HISS+SOC predicts that ZnIr<sub>2</sub>Si (P4/mmm, no. 123) has a mean density of states in a window of roughly ±0.2 eV centred on E<sub>F</sub> of 0.249 states/eV per atom.
DFT (PBEsol) predicts that AlCa<sub>3</sub>O (Pm-3m, no. 221) (+1% [110] uniaxial strain) has a mean density of states in a window of roughly ±0.2 eV centred on E<sub>F</sub> of 0.709 states/eV per atom.